First-principles data

According to DFT-r2SCAN, the (120) surface of NaNb2O4(AsO4) (space group P21/c) has a surface energy of 0.71 J/m2.
At the DFT-r2SCAN level, the (110) surface of AuTl8 (space group I4/mmm) shows a surface energy of 0.27 J/m2.